Computed values

Compound & Space group & Method & Average interband contribution to Im(ε) in the 800–2500 nm range \\
\hline
La5Ga2Ge5 & C2/m & DFT (r2SCAN) & 31 \\
Y6ZnSi2 (yttrium zinc silicide) & #71 & DFT (r2SCAN) & 32 \\
Hf3B3C & #63 & DFT (r2SCAN) & 21 \\
Hf4C2Sb & #63 & DFT (r2SCAN) & 29 \\
Nb2Ru3Sn & Cmmm & DFT (r2SCAN) & 21 \\
ScIr2Si (scandium iridium silicide) & #63 & DFT (r2SCAN) & 40 \\
GdZnIn intermetallic & #194 & DFT (r2SCAN) & 20 \\
Sr3Mg2In & P-3m1 & DFT (r2SCAN) & 21 \\
YScCu2As4 (yttrium scandium copper arsenide) & #99 & DFT (r2SCAN) & 19 \\
RhGa5 intermetallic & #140 & DFT (r2SCAN) & 34 \\
Co3Ir2 intermetallic & #166 & DFT (r2SCAN) & 52 \\
HfGa2 & Cmmm & DFT (r2SCAN) & 33 \\